{"compound": "ZrZn/ZnO(10-10)", "method": "r2SCAN with HSE06 band edges", "remark": "this method failed its lab check", "n-SBH [eV]": -0.12, "p-SBH [eV]": 2.62}
{"compound": "I-42d CuInS2(101) on I-42d ZnSiAs2(101), fit 2", "method": "r2SCAN+rVV10", "remark": "this method missed its lab check", "valence band step from the substrate to the film [eV]": -0.07, "conduction band step from the substrate to the film [eV]": -1.04}